Computed values

Within MEAM (force field), hexagonal PdNi (space group P-6m2, no. 187) (remark: without LO-TO splitting) is found to have a top zone-centre optical mode of 230 cm⁻¹.
Within PBEsol, tetragonal SnSi2Ge3 (space group I-4m2, no. 119) (remark: without LO-TO splitting) is found to have a top zone-centre optical mode of 386 cm⁻¹.
rhombohedral TaSiC2 (space group R3m, no. 160) was studied in PBEsol (remark: without LO-TO splitting), where its top zone-centre optical mode equals 719 cm⁻¹.
tetragonal ordered Ga0.8Al0.2P (space group I-4m2, no. 119) was studied in MACE-MPA-0+D3(BJ) (machine-learned potential) (remark: without LO-TO splitting), where its top zone-centre optical mode equals 446 cm⁻¹.
TiVSi4 (space group F222) was studied in SevenNet-0 (machine-learned potential) (remark: without LO-TO splitting), where its top zone-centre optical mode equals 349 cm⁻¹.
NiZnInSb (space group P3m1) was studied in PBE (remark: without LO-TO splitting), where its top zone-centre optical mode equals 212 cm⁻¹.
rhombohedral SnBiSbTe4 (space group R3m, no. 160) was studied in rev-vdW-DF2 (remark: without LO-TO splitting), where its top zone-centre optical mode equals 154 cm⁻¹.
Within LDA, orthorhombic AgCdIn (space group Fmmm, no. 69) (remark: without LO-TO splitting) is found to have a top zone-centre optical mode of 225 cm⁻¹.